Simulation summary

optB86b-vdW run on ZrTiCu [P4/mmm] finished: energy of formation = -0.11 eV per atom
optB88-vdW run on ordered MgS₀.₅Se₀.₅ [R3̄m], +1% biaxial strain parallel to (0001) finished: energy relative to the unstrained cell = 1.304 meV/atom, mean in-plane stress, positive in tension = 1.418 GPa